Computed values

Formula, Space group, Case, Method, Result
hexagonal ZnLi3, "P-6m2, #187", -, PBEsol, "resistivity times mean free path, ρλ (in the basal plane) 8.571 10⁻¹⁶ Ω m²; resistivity times mean free path, ρλ (along c) 11.89 10⁻¹⁶ Ω m²"
Hf2Pd3Ag, P4mm, -, PBEsol, "resistivity times mean free path, ρλ (in the basal plane) 14.92 10⁻¹⁶ Ω m²; resistivity times mean free path, ρλ (along c) 26.81 10⁻¹⁶ Ω m²; Poisson's ratio (Hill average) 0.335"
rhombohedral ZrHfSiP, "R3m, #160", -, r²SCAN, "resistivity times mean free path, ρλ (in the basal plane) 15.06 10⁻¹⁶ Ω m²; resistivity times mean free path, ρλ (along c) 24.69 10⁻¹⁶ Ω m²"
tetragonal AgCuHf, "I4mm, #107", on the lattice of HfAuAg, BEEF-vdW, "resistivity times mean free path, ρλ (in the basal plane) 17.84 10⁻¹⁶ Ω m²; resistivity times mean free path, ρλ (along c) 43.08 10⁻¹⁶ Ω m²"
tetragonal nickel monosilicide, "I41/amd, #141", -, r²SCAN, "resistivity times mean free path, ρλ (in the basal plane) 7.837 10⁻¹⁶ Ω m²; resistivity times mean free path, ρλ (along c) 10.55 10⁻¹⁶ Ω m²"
hexagonal CuLaSi, "P-6m2, #187", -, PBEsol, "resistivity times mean free path, ρλ (in the basal plane) 19.52 10⁻¹⁶ Ω m²; resistivity times mean free path, ρλ (along c) 33.58 10⁻¹⁶ Ω m²"
rhombohedral InAlAg2, "R3m, #160", -, r²SCAN, "resistivity times mean free path, ρλ (in the basal plane) 9.914 10⁻¹⁶ Ω m²; resistivity times mean free path, ρλ (along c) 12.05 10⁻¹⁶ Ω m²"
tetragonal CuPd2Ti, "I4/mmm, #139", -, PBEsol, "resistivity times mean free path, ρλ (in the basal plane) 16.88 10⁻¹⁶ Ω m²; resistivity times mean free path, ρλ (along c) 9.019 10⁻¹⁶ Ω m²; Poisson's ratio (Hill average) 0.315; longitudinal speed of sound in a polycrystal 5.569 km/s; transverse speed of sound in a polycrystal 2.894 km/s; elastic Debye temperature 401.9 K"
face-centered cubic platinum, -, "+2.25% biaxial strain in the (111) plane, other dimensions held", LDA (VWN), "resistivity times mean free path, ρλ (in the basal plane) 3.829 10⁻¹⁶ Ω m²; resistivity times mean free path, ρλ (along c) 3.347 10⁻¹⁶ Ω m²"
Ag, Fm-3m, -0.8% uniaxial strain along [111], AM05, "resistivity times mean free path, ρλ (in the basal plane) 8.395 10⁻¹⁶ Ω m²; resistivity times mean free path, ρλ (along c) 8.327 10⁻¹⁶ Ω m²; energy relative to the unstrained cell 0.505 meV/atom; uniaxial stress, positive in tension -1.207 GPa"
fcc iridium, -, "+1.6% biaxial strain in the (111) plane, other dimensions held", LDA, "resistivity times mean free path, ρλ (in the basal plane) 3.735 10⁻¹⁶ Ω m²; resistivity times mean free path, ρλ (along c) 3.840 10⁻¹⁶ Ω m²; energy relative to the unstrained cell 20.60 meV/atom; mean in-plane stress, positive in tension 13.70 GPa"
YCuAs, P-6m2, -, PBEsol, "resistivity times mean free path, ρλ (in the basal plane) 14.90 10⁻¹⁶ Ω m²; resistivity times mean free path, ρλ (along c) 14.18 10⁻¹⁶ Ω m²"
tetragonal LiPd2Pt, "P4/mmm, #123", -, r²SCAN, "resistivity times mean free path, ρλ (in the basal plane) 8.987 10⁻¹⁶ Ω m²; resistivity times mean free path, ρλ (along c) 6.860 10⁻¹⁶ Ω m²"
tetragonal NiAgNbTa, "P4mm, #99", -, r²SCAN, "resistivity times mean free path, ρλ (in the basal plane) 11.90 10⁻¹⁶ Ω m²; resistivity times mean free path, ρλ (along c) 19.21 10⁻¹⁶ Ω m²"
In, I4/mmm, -, r2SCAN+SOC, "resistivity times mean free path, ρλ (in the basal plane) 7.668 10⁻¹⁶ Ω m²; resistivity times mean free path, ρλ (along c) 7.332 10⁻¹⁶ Ω m²"
tetragonal AgCaSrBa2, "P4/mmm, #123", -, PBEsol, "resistivity times mean free path, ρλ (in the basal plane) 36.87 10⁻¹⁶ Ω m²; resistivity times mean free path, ρλ (along c) 36.49 10⁻¹⁶ Ω m²; Poisson's ratio (Hill average) 0.284; longitudinal speed of sound in a polycrystal 2.815 km/s; transverse speed of sound in a polycrystal 1.545 km/s; elastic Debye temperature 140.6 K"
tetragonal Mo3Ge, "P4/mmm, #123", -, r²SCAN, "resistivity times mean free path, ρλ (in the basal plane) 6.873 10⁻¹⁶ Ω m²; resistivity times mean free path, ρλ (along c) 6.701 10⁻¹⁶ Ω m²"
tetragonal AuPtCa2N, "P4/mmm, #123", -, PBEsol, "resistivity times mean free path, ρλ (in the basal plane) 26.74 10⁻¹⁶ Ω m²; resistivity times mean free path, ρλ (along c) 8.955 10⁻¹⁶ Ω m²; Poisson's ratio (Hill average) 0.284; longitudinal speed of sound in a polycrystal 4.118 km/s; transverse speed of sound in a polycrystal 2.263 km/s; elastic Debye temperature 282.8 K"
tetragonal Al3IrRh2, "P4/mmm, #123", -, PBEsol, "resistivity times mean free path, ρλ (in the basal plane) 19.25 10⁻¹⁶ Ω m²; resistivity times mean free path, ρλ (along c) 22.86 10⁻¹⁶ Ω m²; Poisson's ratio (Hill average) 0.284; longitudinal speed of sound in a polycrystal 6.104 km/s; transverse speed of sound in a polycrystal 3.350 km/s; elastic Debye temperature 470.4 K"
trigonal dititanium carbide, "P-3m1, #164", -, PBEsol, "resistivity times mean free path, ρλ (in the basal plane) 11.65 10⁻¹⁶ Ω m²; resistivity times mean free path, ρλ (along c) 26.22 10⁻¹⁶ Ω m²; energy relative to the Fd-3m structure 55.68 meV/atom"
tetragonal NiPtAgTa, "I-4m2, #119", -, r²SCAN, "resistivity times mean free path, ρλ (in the basal plane) 9.229 10⁻¹⁶ Ω m²; resistivity times mean free path, ρλ (along c) 47.48 10⁻¹⁶ Ω m²"
hexagonal Cu2Au3La, "P6/mmm, #191", -, PBEsol, "resistivity times mean free path, ρλ (in the basal plane) 15.88 10⁻¹⁶ Ω m²; resistivity times mean free path, ρλ (along c) 7.004 10⁻¹⁶ Ω m²; Poisson's ratio (Hill average) 0.368; longitudinal speed of sound in a polycrystal 3.703 km/s; transverse speed of sound in a polycrystal 1.694 km/s; elastic Debye temperature 215.7 K"
SrAu2Zn, R-3m, -, r²SCAN, "resistivity times mean free path, ρλ (in the basal plane) 10.85 10⁻¹⁶ Ω m²; resistivity times mean free path, ρλ (along c) 30.49 10⁻¹⁶ Ω m²"
rhombohedral HfLaP2, "R-3m, #166", on the lattice of SrHfP2, r²SCAN, "resistivity times mean free path, ρλ (in the basal plane) 15.43 10⁻¹⁶ Ω m²; resistivity times mean free path, ρλ (along c) 17.63 10⁻¹⁶ Ω m²"